Zn2Al2S2Se3 [#164]; r2SCAN+D3(BJ); electron effective mass m* 0.30 mₑ
TlInPBi [#9]; r2SCAN+D3(BJ); E_form 0.02 eV/atom
ordered Hf0.5Ti0.5Se2 [#10], pressure: 1 GPa; rVV10; lowest zone-center optical phonon frequency (negative if imaginary) -66.50 1/cm
Mg2SnSiP4 [#82]; rVV10; electron effective mass m* 0.49 mₑ
ordered In0.4Al0.6As [#119]; PBEsol; theoretical lowest direct bandgap 0.840 eV
GaB4As3Sb2 [#160]; rVV10; average DOS within approximately ±0.2 eV of the Fermi level 0.193 states/eV per atom
pyrite-type OsSe2; r2SCAN; highest zone-center phonon frequency of the computed cell 272.2 1/cm; ν (Hill average) 0.223; polycrystalline longitudinal sound velocity 5.535 km/s; transverse acoustic velocity v_T in polycrystalline form 3.307 km/s; θ_D from elastic constants 417.1 K
Ta3Cr [#123]; PBEsol+DMFT; largest lasting magnetic moment of any d shell in the paramagnetic regime 0.693 μ_B; maximum equal-time d-shell moment 2.134 μ_B; quasiparticle mass enhancement 1.268
H4NF-I, pressure: 3 GPa; HSE06+BSE; exciton binding energy (lowest direct state) 2.000 eV; energy of the lowest optically active exciton 6.568 eV; index of refraction n at a wavelength of 589 nm accounting for electron-hole attraction 1.406 [measured: H4NF (solid, P63mc) at ambient pressure: refractive index 1.315 (at 589 nm)]
NaAuBaTeSe [#3]; HSE06 (remark: doubtful: it includes the strain energy of another functional's geometry); alloy formation enthalpy from the P2/c parent compounds NaAuBaSe2 and NaAuBaTe2 8.751 meV/atom
IrPdO4 [#65], under biaxial strain of +0.75% in the (001) plane; r2SCAN; a-axis length 6.407 angstrom; b lattice parameter 6.423 angstrom; lattice constant c 3.167 angstrom; density 9.240 g/cm^3; mean nearest-neighbour distance 1.957 angstrom; shortest center-to-vertex distance in the Pd coordination polyhedron 2.000 angstrom
LaInF6 [#225], under biaxial strain of -1% in the (001) plane; WC; E_strained − E_unstrained 2.833 meV/atom; ⟨σ_∥⟩ (tension positive) -2.152 GPa